1. 2H-MoS<sub>2</sub> (P63/mmc) with a substitutional Ru_Mo density of 7.7×10²⁰ cm⁻³ (4.17% of the Mo sublattice), bulk layered crystal, periodic array of neutral dopants, at the undoped r2SCAN+rVV10 lattice, site symmetry mm2, no spin-orbit coupling: r²SCAN on r²SCAN+rVV10 geometries (remark: not checked against measurements; another form is close in energy, and other methods may prefer it; the valence band edge is ill-defined) calculated band center of the lowest impurity band in the band gap, measured from the valence band maximum 0.26 eV, calculated lowest in-gap impurity band, lower edge relative to the valence band maximum 0.17 eV, calculated upper edge of the lowest in-gap impurity band above the VBM 0.33 eV, fractional occupation of the lowest impurity band within the gap 100 %, PDOS weight on Ru of the lowest in-gap impurity state 22 %, weight on atoms neighboring Ru of the lowest impurity band in the band gap 12 %